Simulation summary

Compound	Symmetry	Case	Functional	Remark	Result
TiAu4	I4/m	-	PBE	doubtful	electronic density of states near the Fermi level (within about 0.2 eV) 0.486 states/eV per atom
W3Mo2	Fmmm	(010) surface, 4.4 Å film	RPBE	-	electronic density of states near the Fermi level (within about 0.2 eV) 1.039 states/eV per atom
ordered CaSn0.5Ge0.5	-	(010) slab, film thickness ~9 Å, plane indexed on the ordered lattice, Ba replacing the outermost Ca atoms	r2SCAN	-	electronic density of states near the Fermi level (within about 0.2 eV) 0.545 states/eV per atom
InVSe4	Pmn2_1, #31	two-dimensional (2D) nanosheet, 2-layer	PBE+D3(BJ)	-	electronic density of states near the Fermi level (within about 0.2 eV) 0.496 states/eV per atom
Y2C2IBr	Cm, #8	two-dimensional (2D) nanosheet, 2-layer	r2SCAN	-	electronic density of states near the Fermi level (within about 0.2 eV) 0.286 states/eV per atom
ZrPtSi2	Pmn2_1, #31	(010) surface plane, 11.5 Å thick layer	r2SCAN	-	electronic density of states near the Fermi level (within about 0.2 eV) 0.363 states/eV per atom
HfTaTe4	P2/m, #10	two-dimensional (2D) nanosheet, 2-layer	r2SCAN+rVV10	-	electronic density of states near the Fermi level (within about 0.2 eV) 0.475 states/eV per atom
δ-TaNi3	-	(100) surface plane, 6.4 Å thick layer	PBE	-	electronic density of states near the Fermi level (within about 0.2 eV) 0.476 states/eV per atom
Mo2Fe	Fmmm, #69	-	PW91	-	electronic density of states near the Fermi level (within about 0.2 eV) 0.688 states/eV per atom; mean Fermi speed 5.344 10⁵ m/s; spin polarisation of the electronic states near the Fermi level 10.38 %; largest single-site spin moment (m_max) 2.274 Bohr magnetons
ordered NbAs0.5P0.5	Imm2, #44	(010) surface plane, 11.9 Å thick layer	WC	-	electronic density of states near the Fermi level (within about 0.2 eV) 0.538 states/eV per atom
rutile tungsten dioxide	-	(100) surface plane, 12.5 Å thick layer	PBE	-	electronic density of states near the Fermi level (within about 0.2 eV) 0.299 states/eV per atom
ordered CdS0.6Se0.4	R-3m, #166	-	PBE	doubtful	electronic density of states near the Fermi level (within about 0.2 eV) 0.105 states/eV per atom
B27 titanium monosilicide	-	(001) surface plane, 10.0 Å thick layer	WC	-	electronic density of states near the Fermi level (within about 0.2 eV) 0.865 states/eV per atom
SrNi2Ge2	I4/mmm	(101) surface, 11.5 Å film	r2SCAN+rVV10	-	electronic density of states near the Fermi level (within about 0.2 eV) 0.628 states/eV per atom
L12 Au3Cu	-	(111) surface plane, 11.5 Å thick layer	r2SCAN+D4	doubtful	electronic density of states near the Fermi level (within about 0.2 eV) 0.411 states/eV per atom
lanthanum dihydride (LaH2)	-	(111) slab, ~10 Å thick, outermost H replaced by N	PBE	-	electronic density of states near the Fermi level (within about 0.2 eV) 0.340 states/eV per atom
ordered Zr0.5Ti0.5N	R-3m, #166	(11-20) surface plane, 4.7 Å thick layer	LDA	doubtful	electronic density of states near the Fermi level (within about 0.2 eV) 0.548 states/eV per atom
hcp lutetium	-	(0001) surface plane, 16.4 Å thick layer	WC	-	electronic density of states near the Fermi level (within about 0.2 eV) 2.150 states/eV per atom
ordered W0.5Mo0.5Si2	C2/m, #12	(100) surface plane, 4.0 Å thick layer	PBEsol	-	electronic density of states near the Fermi level (within about 0.2 eV) 0.759 states/eV per atom
FeCoNi2	Pmm2	(110) surface, 4.1 Å film	PBE	-	electronic density of states near the Fermi level (within about 0.2 eV) 1.131 states/eV per atom; spin polarisation of the electronic states near the Fermi level -66.29 %; largest single-site spin moment (m_max) 2.888 Bohr magnetons
R8 germanium	R-3, #148	-	PBE	-	electronic density of states near the Fermi level (within about 0.2 eV) 0.138 states/eV per atom
LaY	P6_3/mmc, #194	(10-10) surface plane, 12.7 Å thick layer	PBEsol	-	electronic density of states near the Fermi level (within about 0.2 eV) 1.651 states/eV per atom
MoRu	P-6m2, #187	(11-20) surface plane, 6.9 Å thick layer	PBEsol	-	electronic density of states near the Fermi level (within about 0.2 eV) 1.161 states/eV per atom
B2 iron rhodium	Pm-3m, #221	(110) surface plane, 6.3 Å thick layer	RPBE	-	electronic density of states near the Fermi level (within about 0.2 eV) 0.761 states/eV per atom; spin polarisation of the electronic states near the Fermi level -58.07 %; largest single-site spin moment (m_max) 3.287 Bohr magnetons
hcp rhodium	P6_3/mmc, #194	(11-20) surface plane, 6.8 Å thick layer	rev-vdW-DF2	-	electronic density of states near the Fermi level (within about 0.2 eV) 1.985 states/eV per atom
BaCuInH6	F-43m, #216	(110) surface plane, 8.1 Å thick layer	PBEsol	-	electronic density of states near the Fermi level (within about 0.2 eV) 0.189 states/eV per atom
Ti2CO	R-3m, #166	(11-20) surface plane, 4.5 Å thick layer	PBEsol	-	electronic density of states near the Fermi level (within about 0.2 eV) 0.474 states/eV per atom
TiAl3-type NbGa3	-	(100) surface plane, 7.7 Å thick layer	PBEsol	-	electronic density of states near the Fermi level (within about 0.2 eV) 0.567 states/eV per atom
Co3Se4	C2/m	(001) surface, 15.8 Å film	PBEsol	-	electronic density of states near the Fermi level (within about 0.2 eV) 0.831 states/eV per atom; spin polarisation of the electronic states near the Fermi level -6.15 %; largest single-site spin moment (m_max) 0.537 Bohr magnetons
NbSi3C4	R3m	(11-20) surface, 4.7 Å film	r2SCAN	-	electronic density of states near the Fermi level (within about 0.2 eV) 0.155 states/eV per atom
C49 HfSi2	Cmcm	(001) surface, 3.6 Å film	r2SCAN	doubtful	electronic density of states near the Fermi level (within about 0.2 eV) 0.575 states/eV per atom
CoCu	P-3m1, #164	(10-10) surface plane, 8.6 Å thick layer	PBEsol	-	electronic density of states near the Fermi level (within about 0.2 eV) 0.694 states/eV per atom; spin polarisation of the electronic states near the Fermi level -50.72 %; largest single-site spin moment (m_max) 1.703 Bohr magnetons